Computed values

At the r2SCAN level, BaAg6O4 (space group Pnna) shows a formation enthalpy of -0.69 eV/atom.